Simulation summary

1. CaGa2S4 [Fddd], Ga on S's site, site 32h at 0.0 0.34 0.5: DFT-HSE06 (remark: further charges may be stable) (2-/3-) defect level above the top of the valence band 3.88 eV, (2-/3-) defect level below the bottom of the conduction band 0.07 eV